Computed values

| compound | space group | theory | volume [A^3/atom] |
|---|---|---|---|
| LiInSnTe4 | No. 82 | r2SCAN+rVV10 | 34.8 |